Computed values

1. SrScO(AsO₄) (space group C2/c, monoclinic): r²SCAN electron mass (at 15° from the normal to the bc plane) 0.48 m_e, electron mass (along b) 0.49 m_e, electron mass (at 15° from c) 0.64 m_e
2. FeSeS (space group Pmn2₁, orthorhombic): r²SCAN electron mass (along c) 1.4 m_e, electron mass (along b) 1.7 m_e, electron mass (along a) 2.4 m_e
3. RbLiZnBr₄ (space group P2₁/m, monoclinic): r2SCAN+rVV10 electron mass (along b) 0.38 m_e, electron mass (at 2° from [101]) 0.39 m_e, electron mass (at 21° from a) 0.46 m_e
4. ZnSeO4 (space group Pnma): r²SCAN electron mass (along a) 0.38 m_e, electron mass (along c) 0.44 m_e, electron mass (along b) 0.50 m_e
5. Sr2GaRhO5 (space group Cmc21): r²SCAN electron mass (along b) 0.45 m_e, electron mass (along a) 2.6 m_e, electron mass (along c) 3.7 m_e
6. LaCu₂O₄ (space group C2/c, monoclinic): r²SCAN electron mass (along b) 0.78 m_e, electron mass (at 17° from c) 0.88 m_e, electron mass (at 17° from the normal to the bc plane) 9.7 m_e
7. ahlfeldite (NiSeO₃·2H₂O): r2SCAN+U electron mass (at 2° from c) 9.4 m_e, electron mass (at 2° from the normal to the bc plane) 25 m_e, electron mass (along b) 44 m_e
8. Ni(VO)₂(PO₄)₂ (space group P2₁/c, monoclinic): r2SCAN+U electron mass (along c) 2.9 m_e, electron mass (along b) 36 m_e
9. CsMgPuS₃ (space group Cmcm, orthorhombic): r2SCAN+rVV10 electron mass (along c) 6.0 m_e
10. Ruddlesden-Popper Ba₃Zr₂S₇ (space group I4/mmm, tetragonal): r2SCAN+rVV10 electron mass (in the ab plane) 0.20 m_e
11. SrHgCl₆ (space group P1̄, triclinic): r2SCAN+rVV10 electron mass (at 11° from c) 5.5 m_e, electron mass (at 8° from [110]) 7.7 m_e, electron mass (at 25° from [1−10]) 30 m_e
12. BaBPO5 (space group P3121): r²SCAN electron mass (in the ab plane) 0.49 m_e, electron mass (along c) 0.52 m_e
13. Zn2Te3O8 (space group C2/c): r²SCAN electron mass (at 12° from [10−1]) 0.77 m_e, electron mass (at 16° from [101]) 3.5 m_e, electron mass (along b) 3.9 m_e
14. Li2GeMoN4 (space group I-4): r²SCAN electron mass (in the ab plane) 0.73 m_e, electron mass (along c) 0.54 m_e
15. FeSe₄O₁₀ (space group Pnc2, orthorhombic): r2SCAN+U electron mass (along b) 1.3 m_e, electron mass (along a) 2.9 m_e, electron mass (along c) 16 m_e
16. RbNpSeS (space group R3m): r2SCAN+rVV10 electron mass (in the ab plane) 0.50 m_e, electron mass (along c) 1.2 m_e
17. LaAgSnSe₃ (space group Cmcm, orthorhombic): r2SCAN+rVV10 electron mass (along b) 0.35 m_e, electron mass (along a) 0.47 m_e, electron mass (along c) 1.3 m_e
18. CaWON₂ (space group P1, triclinic): r²SCAN electron mass (at 13° from a) 0.41 m_e, electron mass (at 15° from [10−1]) 0.64 m_e, electron mass (at 15° from the normal to the ac plane) 6.7 m_e
19. NaMo₃O₈ (space group C2/m, monoclinic): r2SCAN+U electron mass (along b) 1.1 m_e, electron mass (at 3° from the normal to the bc plane) 2.2 m_e, electron mass (at 3° from c) 10 m_e
20. YMnTeO₆ (space group C2/c, monoclinic): r2SCAN+U electron mass (along b) 7.5 m_e, electron mass (at 18° from [101]) 25 m_e
21. Li4Ge9O20 (space group C2): r²SCAN electron mass (at 17° from [10−1]) 0.38 m_e, electron mass (at 11° from [101]) 0.41 m_e, electron mass (along b) 0.42 m_e
22. RhVO4 (space group Cmcm): r²SCAN electron mass (along c) 1.0 m_e, electron mass (along b) 1.6 m_e, electron mass (along a) 6.0 m_e
23. RbPu2SbS8 (space group Cm): r2SCAN+rVV10 electron mass (at 2° from a) 4.1 m_e, electron mass (at 2° from the normal to the ab plane) 30 m_e
24. ordered TiI₀.₅Cl₁.₅ (space group Pmn2₁, orthorhombic): r2SCAN+U+rVV10 electron mass (along b) 4.0 m_e, electron mass (along a) 5.5 m_e
25. CuAu₂F₈ (space group P1̄, triclinic): r2SCAN+rVV10 electron mass (at 13° from [10−1]) 1.7 m_e, electron mass (at 10° from [1−11]) 5.0 m_e, electron mass (at 19° from b) 9.4 m_e
26. ordered Cs₀.₅Rb₀.₅FeCl₄ (space group C2/m, monoclinic): r2SCAN+U+rVV10 electron mass (along a) 30 m_e, electron mass (along c) 48 m_e
27. Sr₄TaVO₈ (space group Cmmm, orthorhombic): r2SCAN+U electron mass (along b) 2.1 m_e, electron mass (along a) 2.6 m_e, electron mass (along c) 6.5 m_e
28. NaInP₂O₇ (space group C2, monoclinic): r²SCAN electron mass (at 2° from [10−1]) 0.51 m_e, electron mass (across that direction) 0.47 m_e
29. LiAgGa₂Te₄ (space group I4̄, tetragonal): r2SCAN+rVV10 electron mass (in the ab plane) 0.18 m_e, electron mass (along c) 0.20 m_e
30. Al₂Sn₂Se₅ (space group C2/m, monoclinic): r2SCAN+rVV10 electron mass (at 9° from a) 0.31 m_e, electron mass (along b) 0.36 m_e, electron mass (at 9° from the normal to the ab plane) 0.77 m_e
31. EuHo₂S₄ (space group Pnma, orthorhombic): r²SCAN electron mass (along b) 0.37 m_e, electron mass (along c) 0.75 m_e, electron mass (along a) 1.5 m_e
32. Ba₂Sn (space group Pnma, orthorhombic): r²SCAN electron mass (along b) 0.16 m_e, electron mass (along a) 0.43 m_e, electron mass (along c) 0.67 m_e